First-principles data

Crystal, System, Functional, Remark, Net s spin on the atom (in its PAW sphere) [electrons], Net p spin on the atom (in its PAW sphere) [electrons], Net d spin on the atom (in its PAW sphere) [electrons]
InGaZnO4 in the amorphous state, "In atom (neighbours O at 2.08, 2.12, 2.15 and 2.16 Å; nearest metal Zn at 3.12 Å; 2.91 Å from the defect) with the most spin in its sphere at an O vacancy holding one H (charge 0; as H on metal; the missing O was bonded to 3 In; nearest metals In at 2.0 Å, In at 2.2 Å, In at 2.3 Å, Zn at 3.1 Å and In at 3.1 Å)", r2SCAN, a learned potential made the glass; the structure isn't a minimum in HSE06; it may ionize in a larger cell; this form is never the stable one in HSE06, 0.079, 0.063, 0.008